First-principles data

O_i near the a-HfO2/a-In3GaZn2O8 interface, site 4.3 Å deep on the a-In3GaZn2O8 side of interface 2, coordination 1 In + 2 O for q = +2, 3 In + 1 Zn for q = -2 by r²SCAN (remark: one site in one model; a metastable level in HSE06; the glass itself may hold the carrier; includes a wider rearrangement of the stack; not converged with the cell's size; the same calculation in HSE06 missed its lab check) => (0/-1) charge transition level above the VBM of amorphous In3GaZn2O8 0.58 eV, (-1/-2) charge transition level above the VBM of amorphous In3GaZn2O8 0.26 eV